Computed values

- trigonal NbSi3C4 [P3m1], Ga atom occupying a Nb lattice site, 1 out of 4: DFT (r2SCAN) density of states N(E) averaged over approximately EF ± 0.4 eV 0.132 states/eV per atom
- hexagonal Ti-In-Ga-Sn compound Ti12In2GaSn [P-6m2]: DFT (r2SCAN) density of states N(E) averaged over approximately EF ± 0.4 eV 0.983 states/eV per atom
- monoclinic Pb2Si3Ge5 [C2]: DFT-PBEsol density of states N(E) averaged over approximately EF ± 0.4 eV 0.069 states/eV per atom
- trigonal TiWAlC (titanium tungsten aluminum carbide) [P-3m1]: MS2 density of states N(E) averaged over approximately EF ± 0.4 eV 0.348 states/eV per atom
- orthorhombic Pt-Zn-Sn compound Pt3Zn3Sn2 [Pmm2]: DFT-PBEsol density of states N(E) averaged over approximately EF ± 0.4 eV 0.311 states/eV per atom
- TiNbW2S4Se4 [P-6m2]: DFT (LDA) density of states N(E) averaged over approximately EF ± 0.4 eV 0.436 states/eV per atom
- orthorhombic TiMo2TaS8 (titanium molybdenum tantalum sulfide) [Pmm2], Cl atom occupying a S lattice site (next to 1 Mo and 2 Ti), 1 out of 32: rev-vdW-DF2 density of states N(E) averaged over approximately EF ± 0.4 eV 0.460 states/eV per atom
- C15 YIr2 [Fd-3m], neutral Ir vacancy, 24-atom cell: LAK density of states N(E) averaged over approximately EF ± 0.4 eV 0.697 states/eV per atom